DFT results

According to GGA-PBEsol, lanthanum yttriate (LaYO3) (#148) ((11-20) in-plane biaxial strain of +1.5%) has a mean electron effective mass of 0.55 electron masses.
According to TM, NaGaAs (C2/m) (remark: doubtful: it includes the strain energy of another functional's geometry) has a formation energy of -0.37 eV per atom.
At the DFT-LDA level, YPd5Se (#123) (remark: doubtful) shows a refractive index at 589 nm of 2.928 and an extinction coefficient at 589 nm of 3.028.
According to r²SCAN, W2MnPd9 (P4/mmm) has a density of states within about 0.4 eV of the Fermi level of 0.647 states/eV per atom, a spin polarisation near the Fermi level of 48.97 %, a shear modulus (Hill average) of 84.35 GPa, a Young's modulus (Hill average) of 222.2 GPa, an elastic constant C11 of 286.6 GPa and an elastic constant C12 of 166.4 GPa.